Task: estimate the DFT-PBEsol result for Zr₁₂Co₁₅Al₃₂ (P4/mmm).
Answer: E_form -0.59 eV/atom

Q: What does DFT (r2SCAN) give for Mn₂MoN₃ (P6₃/mmc)?
A: The E_form is -0.61 eV/atom.

Q: What does DFT (r2SCAN) give for ScTiTaOs₄Al (P4/mmm)?
A: The E_form is -0.62 eV/atom.

Task: estimate the DFT (r2SCAN) result for Li₄BrCl₃ (Pm3̄m).
Answer: E_form -1.97 eV/atom

Q: What does r2SCAN+U give for Na₂Ni₃O₇ (P6₃/m)?
A: The E_form is -1.07 eV/atom.

Task: estimate the r2SCAN+U result for Cu₂MoO₄ (P4/nbm).
Answer: E_form -1.25 eV/atom

Task: estimate the r2SCAN+rVV10 result for AcO (R3m).
Answer: E_form -3.00 eV/atom

Task: estimate the DFT (r2SCAN) result for Sn₅Te₆ (R3̄m).
Answer: E_form -0.25 eV/atom

Q: What does DFT (r2SCAN) give for Lu2O2(CN2) (P-3m1)?
A: The E_form is -2.36 eV/atom.

Task: estimate the HSEsol result for SrSc2Se4 (P2/m) (no spin).
Answer: E_form -2.06 eV/atom

Experiment gives GeO2 (P3221) a formation enthalpy of -540.1 kJ/mol (quartz form, 298 K).
Q: What does hybrid DFT (HSE06) give for α-quartz germanium oxide?
A: The E_form is -1.68 eV/atom.

Task: estimate the DFT (r2SCAN) result for Mg3Hf5O13 (P-1).
Answer: E_form -3.49 eV/atom

Task: estimate the DFT (r2SCAN) result for TaNbN2 (P-6m2).
Answer: E_form -1.28 eV/atom

Q: What does DFT (r2SCAN) give for Ti3Mo2 (R-3m)?
A: The E_form is -0.05 eV/atom.

Task: estimate the HSEsol result for HfZr₃Sn₄O₁₂ (P1).
Answer: E_form -2.70 eV/atom

Task: estimate the r2SCAN+rVV10 result for HgBe₂Se₃ (C222₁).
Answer: E_form -0.65 eV/atom

Q: What does r2SCAN+rVV10 give for CsHf₃Sn₂Bi₃ (P6/mmm)?
A: The E_form is -0.29 eV/atom.

Q: What does DFT-PBEsol give for Cu₂NiAl (I4/mmm)?
A: The E_form is -0.28 eV/atom.

Q: What does DFT (r2SCAN) give for Y₂NiSb₂ (P4̄m2)?
A: The E_form is -1.13 eV/atom.

Task: estimate the r2SCAN+rVV10 result for Ca5Cu2Ga2As4S2 (P63mc).
Answer: E_form -1.29 eV/atom

Task: estimate the DFT (r2SCAN) result for Ba3V2O8 (R-3m).
Answer: E_form -3.15 eV/atom

Q: What does DFT (r2SCAN) give for GeSiTe₂ (P6₃mc)?
A: The E_form is 0.02 eV/atom.

Q: What does hybrid DFT (HSE06) give for KBa₃CaB₃N₆ (R3̄m)?
A: The E_form is -1.02 eV/atom.

Task: estimate the DFT (r2SCAN) result for Cu₂₃O₁₂ (P222).
Answer: E_form -0.48 eV/atom